When monoclinic Ga₄GeO₈ (201̄) grown on 6H SiC (101̄0) is calculated with r2SCAN+rVV10 with HSE06 band edges, the valence band offset ΔEv (positive if lower in the substrate) is -2.66 eV and the conduction band offset ΔEc (positive if lower in the substrate) is -1.32 eV.
When tetragonal Sr₄As₂O (110) grown on monoclinic LaNbO₄ (221̄) is calculated with r2SCAN+rVV10 with HSE06 band edges, the valence band offset ΔEv (positive if lower in the substrate) is 4.25 eV and the conduction band offset ΔEc (positive if lower in the substrate) is 0.74 eV.
When tetragonal AgInS₂ (110) grown on tetragonal CuGaSe₂ (110) is calculated with r2SCAN+rVV10 (remark: not checked against measurements), the valence band offset ΔEv (positive if lower in the substrate) is -0.76 eV and the conduction band offset ΔEc (positive if lower in the substrate) is -0.54 eV.
When Pnma Mg2SiO4(100) on I-42d CuBS2(103) is calculated with r2SCAN+rVV10 with HSE06 band edges, the valence band offset ΔEv (positive if lower in the substrate) is -2.24 eV and the conduction band offset ΔEc (positive if lower in the substrate) is 1.80 eV.
We ran r2SCAN+rVV10 with HSE06 band edges on R-3m Sr3V2O8(0001) on C2/c Nb2O5(100) and found that its valence band offset ΔEv (positive if lower in the substrate) is 0.53 eV and its conduction band offset ΔEc (positive if lower in the substrate) is 1.66 eV.
When trigonal MgBe₂N₂ (101̄1) grown on cubic CrN (100) is calculated with r2SCAN+rVV10 with HSE06 band edges, the valence band offset ΔEv (positive if lower in the substrate) is -0.92 eV and the conduction band offset ΔEc (positive if lower in the substrate) is 2.89 eV.
We ran HSE06 on tetragonal AlGaAs₂ (100) [zincblende (110)] grown on tetragonal AlInAs₂ (112) [zincblende (110)], lattice match 3 (remark: not checked against measurements) and found that its valence band offset ΔEv (positive if lower in the substrate) is -0.17 eV and its conduction band offset ΔEc (positive if lower in the substrate) is 0.18 eV.
We ran r2SCAN+rVV10 on cubic CdSe (100) grown on cubic AlSb (100), lattice match 2 and found that its valence band offset ΔEv (positive if lower in the substrate) is -0.77 eV.
We ran r2SCAN+rVV10 with HSE06 band edges on Pnma TlAgTe(101) on Fm-3m PbSe(100) and found that its valence band offset ΔEv (positive if lower in the substrate) is 0.03 eV.
When cubic MgAl₂O₄ (100) grown on cubic YN (100) is calculated with r2SCAN+rVV10 with HSE06 band edges, the valence band offset ΔEv (positive if lower in the substrate) is -3.56 eV and the conduction band offset ΔEc (positive if lower in the substrate) is 2.64 eV.
When trigonal Mg₄Nb₂O₉ (0001) grown on tetragonal SnO (001) is calculated with r2SCAN+rVV10 with HSE06 band edges, the valence band offset ΔEv (positive if lower in the substrate) is -2.68 eV and the conduction band offset ΔEc (positive if lower in the substrate) is 2.33 eV.
When Fm-3m KBr(100) on Fm-3m SrSe(100) is calculated with r2SCAN+rVV10 with HSE06 band edges, the valence band offset ΔEv (positive if lower in the substrate) is -1.96 eV and the conduction band offset ΔEc (positive if lower in the substrate) is 0.62 eV.
When Pa-3 SrN2O6(100) on I41/a ZrGeO4(001) is calculated with r2SCAN+rVV10 with HSE06 band edges, the valence band offset ΔEv (positive if lower in the substrate) is -0.40 eV and the conduction band offset ΔEc (positive if lower in the substrate) is -0.44 eV.
We ran r2SCAN+rVV10 with HSE06 band edges on hexagonal MgMoN₂ (0001) grown on hexagonal MoSe₂ (0001) and found that its valence band offset ΔEv (positive if lower in the substrate) is 1.11 eV and its conduction band offset ΔEc (positive if lower in the substrate) is 0.99 eV.
When cubic Bi₄Ge₃O₁₂ (100) grown on tetragonal Cu₂WS₄ (001) is calculated with r2SCAN+rVV10 with HSE06 band edges, the valence band offset ΔEv (positive if lower in the substrate) is -1.71 eV.
When cubic CdS (110) grown on rhombohedral CaSnO₃ (011̄2) is calculated with r2SCAN+rVV10 with HSE06 band edges, the valence band offset ΔEv (positive if lower in the substrate) is 1.21 eV and the conduction band offset ΔEc (positive if lower in the substrate) is -1.48 eV.
When orthorhombic Bi₂SiO₅ (100) grown on rhombohedral NaLuS₂ (101̄4) is calculated with r2SCAN+rVV10 with HSE06 band edges, the valence band offset ΔEv (positive if lower in the substrate) is -1.42 eV.
When cubic KF (100) grown on cubic TlCl (100) is calculated with r2SCAN+rVV10 with HSE06 band edges, the valence band offset ΔEv (positive if lower in the substrate) is -2.91 eV and the conduction band offset ΔEc (positive if lower in the substrate) is 3.22 eV.
We ran HSE06 on tetragonal ZnGeAs₂ (110) grown on tetragonal CdSiAs₂ (110) (remark: not checked against measurements) and found that its valence band offset ΔEv (positive if lower in the substrate) is 0.31 eV and its conduction band offset ΔEc (positive if lower in the substrate) is -0.11 eV.
When hexagonal BN (0001) grown on trigonal CaSb₂O₆ (112̄0) is calculated with r2SCAN+rVV10 with HSE06 band edges, the valence band offset ΔEv (positive if lower in the substrate) is 2.04 eV and the conduction band offset ΔEc (positive if lower in the substrate) is 2.76 eV.
When F-43m ZnSe(100) on I-42d MgGeP2(001) is calculated with r2SCAN+rVV10 (remark: not checked against measurements), the valence band offset ΔEv (positive if lower in the substrate) is 0.18 eV and the conduction band offset ΔEc (positive if lower in the substrate) is 0.27 eV.
We ran r2SCAN+rVV10 with HSE06 band edges on cubic IrP₃ (100) grown on tetragonal BaSrTi₂O₆ (110) [perovskite (100)] and found that its valence band offset ΔEv (positive if lower in the substrate) is 3.32 eV and its conduction band offset ΔEc (positive if lower in the substrate) is 0.71 eV.
We ran r2SCAN+rVV10 with HSE06 band edges on tetragonal ZrO₂ (001) grown on monoclinic Sb₂AsS₂ (201̄) and found that its valence band offset ΔEv (positive if lower in the substrate) is -4.15 eV and its conduction band offset ΔEc (positive if lower in the substrate) is 0.93 eV.
We ran r2SCAN+rVV10 with dielectric-dependent hybrid r2SCAN band edges on tetragonal CdGeAs₂ (100) grown on tetragonal MgSiAs₂ (001), lattice match 3 (remark: not checked against measurements) and found that its valence band offset ΔEv (positive if lower in the substrate) is 0.51 eV and its conduction band offset ΔEc (positive if lower in the substrate) is -1.01 eV.
We ran HSE06 on cubic CdTe (100) grown on cubic AgI (100), lattice match 2 (remark: not checked against measurements) and found that its valence band offset ΔEv (positive if lower in the substrate) is -0.11 eV and its conduction band offset ΔEc (positive if lower in the substrate) is -1.08 eV.
We ran r2SCAN+rVV10 with HSE06 band edges on hexagonal MoS₂ (0001) grown on trigonal CaZn₂P₂ (0001) and found that its valence band offset ΔEv (positive if lower in the substrate) is -0.66 eV and its conduction band offset ΔEc (positive if lower in the substrate) is -0.71 eV.
We ran r2SCAN+rVV10 with HSE06 band edges on tetragonal PrOI (001) grown on cubic ZnSe (110) (remark: 4f levels left out) and found that its valence band offset ΔEv (positive if lower in the substrate) is -0.69 eV and its conduction band offset ΔEc (positive if lower in the substrate) is 1.29 eV.
We ran r2SCAN+rVV10 with HSE06 band edges on cubic CeO₂ (110) grown on tetragonal Si₃Ge (112) [diamond structure (110)] and found that its valence band offset ΔEv (positive if lower in the substrate) is -2.42 eV and its conduction band offset ΔEc (positive if lower in the substrate) is 0.23 eV.
We ran r2SCAN+rVV10 with HSE06 band edges on rhombohedral BiFeO₃ (112̄0) grown on orthorhombic LaCrO₃ (100) and found that its valence band offset ΔEv (positive if lower in the substrate) is -0.22 eV and its conduction band offset ΔEc (positive if lower in the substrate) is -1.25 eV.
When P-4m2 HgCdTe2(001) [zincblende (100)] on C2/m Al2O3(100) is calculated with r2SCAN+rVV10 with HSE06 band edges, the valence band offset ΔEv (positive if lower in the substrate) is 3.22 eV and the conduction band offset ΔEc (positive if lower in the substrate) is -2.98 eV.
When orthorhombic SrCaSi (001) grown on tetragonal PbClF (001) is calculated with r2SCAN+rVV10 with HSE06 band edges, the valence band offset ΔEv (positive if lower in the substrate) is 3.39 eV.
When orthorhombic Sr₂Ge (010) grown on orthorhombic SrSi₆N₈ (010) is calculated with r2SCAN+rVV10 with HSE06 band edges, the valence band offset ΔEv (positive if lower in the substrate) is 1.83 eV and the conduction band offset ΔEc (positive if lower in the substrate) is -1.82 eV.